interstitial H in amorphous Sn-Zn oxide (Sn:Zn = 1:1), 155-atom sample no. 1, Fermi level at the conduction band minimum, against ½H2 by DD-PBE0 (remark: a learned potential made the glass; not checked against measurements) => formation energy at the most stable site (charge +1) -1.02 eV, formation energy at the most stable site (charge -1, counting only the hydride at -1) 0.51 eV
interstitial hydrogen in amorphous SnO2, 156-atom supercell, sample 2, EF at the CBM, referenced to ½H2 by HISS (remark: a learned potential made the glass; not checked against measurements; includes a lasting rearrangement of the glass) => formation energy at the most stable site (charge -1, as a hydroxyl beside two trapped electrons) -1.00 eV